{"compound": "O6 Sc1 Ta1 Ti1", "space_group": "P42nm, #102", "method": "GGA-PBE", "E_f [eV atom⁻¹]": -3.13}
{"compound": "ordered Si0.5Ge0.5", "space_group": "P3m1, #156", "method": "PET-OMAD-S (machine-learned potential)", "cell volume per atom [Å3/atom]": 21.2}
{"compound": "Fe2AsO5", "space_group": "Imma", "method": "GGA-PBE", "remark": "doubtful: it includes the strain energy of another functional's geometry", "E_f [eV atom⁻¹]": -1.13}
{"compound": "O6 Ru1 Sr2 Ti1", "space_group": "I4/m, #87", "system": "(100) biaxial strain, ε = +1%", "method": "GGA-PBE", "near-Fermi-level density of states (DOS, window half-width ≈ 0.2 eV) [states/eV per atom]": 0.596, "E(ε) − E(0) [meV atom⁻¹]": 2.206, "average in-plane stress (tensile positive) [GPa]": 3.060}
{"compound": "ordered PbS0.6Te0.4", "space_group": "I4/mmm, #139", "method": "PET-MAD-S 1.6 (machine-learned potential)", "cell volume per atom [Å3/atom]": 30.2}
{"compound": "otavite (CdCO3)", "space_group": "R-3c, #167", "method": "PBE0", "calculated minimum direct band gap [eV]": 6.337}
{"compound": "ordered Si0.5Ge0.25Sn0.25", "space_group": "P3m1, #156", "system": "-0.8% [11-20] uniaxial strain", "method": "GGA-PBEsol", "cell parameter a [Å]": 4.060, "lattice parameter c [Å]": 6.730, "density ρ [g cm⁻³]": 4.301, "mean NN distance [Å]": 2.425, "smallest first-neighbour distance of germanium [Å]": 2.454, "maximum first-shell bond length around germanium [Å]": 2.644}
{"compound": "ordered Cd0.5Hg0.5S", "space_group": "P-4m2, #115", "method": "HSEsol", "calculated bandgap [eV]": 1.15}